Compound; Space group; Case; Theory; Remark; Result; experimental value
rhombohedral Zr2Fe3W; R-3m; -; GGA-PBEsol; -; incompressibility 204 GPa; -
monoclinic FeRuN4; P2/m; 1 + 1 superlattice; GGA-PBEsol; -; DOS within ~0.4 eV of EF 0.649 states/eV per atom; -
trigonal YLuH2ClI3; P3m1; 1 + 1 superlattice; r²SCAN+rVV10; -; mh* (harmonic average over directions) 1.317 m_e; -
CsRb2Au3As2; R-3m; -; HSE; -; ΔHf -0.55 eV per atom; -
orthorhombic SrMg2AsP; Cmme; 2 + 2 superlattice; GGA-PBEsol; doubtful: the gap is so narrow that the bands may be inverted; electron effective mass 0.26 m_e; -
trigonal Mg2ZnAs2; P3m1; -; PET-OMat-S (machine-learned potential); -; cell volume per atom 20.6 Å³/atom; -
orthorhombic CsKAgF5; Pmm2; 2 + 2 superlattice; r²SCAN; -; DOS within ~0.4 eV of EF 0.441 states/eV per atom; -
trigonal CVMo; P3m1; 3 + 3 superlattice; rev-vdW-DF2; -; DOS within ~0.4 eV of EF 0.561 states/eV per atom; -
orthorhombic LaNi2In; Pmma; -; GGA-PBEsol; -; calculated E_gap 0.00 eV; -
cubic Ca3MgN; Pm-3m; -; PET-MAD-S 1.6 (machine-learned potential); -; "polycrystalline longitudinal elastic wave velocity vl 5.969 km/s; polycrystalline transverse sound velocity 3.556 km/s; ΘD (elastic) 401.2 K"; -
trigonal TaPtSe4; P-3m1; 1 + 1 superlattice; r²SCAN+D3(BJ); -; "elastic constant C33 35.05 GPa; elastic constant C44 13.62 GPa; Poisson's ratio νH in the Hill approximation 0.249"; -
trigonal Pd2Ga3; P-3m1; -; r²SCAN; -; ΔHf -0.54 eV per atom; -
tetragonal Ta2Co; I4/mcm; -; PBEsol+DMFT; -; "max. long-lived d moment (PM state) 0.072 μB; highest instantaneous on-site magnetic moment of the d electrons 1.435 μB; quasiparticle mass enhancement factor m*/mb 1.075"; -
Ta6RhSb; Pm-3; 1 + 1 superlattice; WC; -; DOS within ~0.4 eV of EF 1.050 states/eV per atom; -
tetragonal ZnSe (zinc(II) selenide); P4_2/mnm; -; HSE; -; calculated E_gap 2.47 eV; ZnSe (F-43m): band gap 2.6 eV (300 K)
tetragonal Nb5RuSiGe; P-4m2; 2 + 2 superlattice; GGA-PBEsol; -; cell volume per atom 15.8 Å³/atom; -
Nb2WAl; P4/mmm; -; r²SCAN; -; "mass per unit volume 9.754 g/cm^3; average nearest-neighbor distance 2.798 Å; a-axis length 3.336 Å; c-axis lattice parameter 6.068 Å; mean separation ⟨d⟩ between niobium and its 14 closest neighbors 2.989 Å"; -
rhombohedral Ac2H2ClFI2; R3m; 2 + 2 superlattice; r²SCAN+D3(BJ); -; calculated E_gap 1.72 eV; -
trigonal BaCaHg2Ge2; P-3m1; 1 + 1 superlattice; PBEsol+D3(BJ); doubtful: it includes the strain energy of another functional's geometry; ΔHf -0.59 eV per atom; -
tetragonal CuAl5; P4/mmm; -; HSE; doubtful: it includes the strain energy of another functional's geometry; ΔHf -0.05 eV per atom; -
GeSe2; I-42d; -; r²SCAN; -; cell volume per atom 28.1 Å³/atom; -
orthorhombic Cd2MgSe2Te; Imm2; -; GW (G0W0 from HSE06); -; calculated E_gap 2.17 eV; -
triclinic KHSO3; P-1; -; r²SCAN; -; ΔHf -1.54 eV per atom; -
monoclinic NaAgCu2Zr2S6; C2/m; 2 + 2 superlattice; HSE; -; calculated E_gap 1.44 eV; -